Calculated properties

RPBE run on Mo at the coincidence interface of Ir(111) with bcc Ta(110), interfacial solute density of one atom per 0.77 nm², 6:5 surface cells in coincidence at 19.5°, tantalum layer strained by 0.8% and -1.3% (remark: not checked against measurements; an idealized interface, with no sites tried inside the Ta) finished: E_seg at the most favorable segregation site, relative to a substitutional site in bulk Ir (negative if bound) = 0.12 eV
r²SCAN run on Ni at the Ir(111)/TaN(0001) coincidence interface with Ta-terminated WC-type TaN, solute occupying the most open Ir site, one per 1.02 nm², surface cells matched 16:13, rotated by 13.9°, TaN strained 2.7% and 2.7% (remark: not checked against measurements; an idealized interface, with no sites tried inside the TaN) finished: ΔE_seg (bulk Ir substitutional reference, negative = exothermic segregation) = -0.06 eV
r²SCAN run on titanium segregated at the Ir(111)∥N-terminated wz-AlN(000-1) coincidence interface, solute occupying the most open Ir site, one per 0.77 nm², surface cells matched 4:3, rotated by 30°, AlN strained 1% and 1% (remark: not checked against measurements; an idealized interface, with no sites tried inside the AlN) finished: ΔE_seg (bulk Ir substitutional reference, negative = exothermic segregation) = -0.18 eV
r²SCAN run on Nb segregated at the Σ5 (210)[001] symmetric tilt grain boundary in fcc Ir, Ir-site substitution at the site of greatest compression, GB area per solute 0.83 nm² (remark: this method missed its lab check) finished: ΔE_seg (bulk Ir substitutional reference, negative = exothermic segregation) = 0.14 eV
r²SCAN run on Mg at the Ir(111)/α-quartz SiO2(0001) coincidence interface with O-terminated SiO2, lowest-energy interstitial position, area per solute 0.83 nm², commensurate at 13:4 surface cells, twist angle of 13.9°, in-plane strains of -0.4% and -0.4% in SiO2 (remark: not checked against measurements; an idealized interface, with no sites tried inside the SiO2; the partner has distorted; an atom of the other material was displaced) finished: ΔE_seg (bulk Ir substitutional reference, negative = exothermic segregation) = -3.29 eV
r²SCAN run on silicon at the coincidence-lattice interface between the (111) face of Ir and the (001) face of TiN, solute at the most compressed of the Ir sites, 1.02 nm² of interface per solute, matching 16:11 surface unit cells, rotated 4.3°, TiN at 3.6% and 0.3% strain (remark: not checked against measurements; an idealized interface, with no sites tried inside the TiN) finished: ΔE_seg (bulk Ir substitutional reference, negative = exothermic segregation) = -0.23 eV
r²SCAN run on Sn at the coherent interface of Ir(111) with Ru(0001), substituting for Ir 3.3 Å from the interface plane, one solute atom per 0.77 nm², matched at 1:1 surface cells, rotated by 0°, Ru strained by 0.5% and 0.5% (remark: not checked against measurements; an idealized interface, with no sites tried inside the Ru) finished: ΔE_seg (bulk Ir substitutional reference, negative = exothermic segregation) = -0.04 eV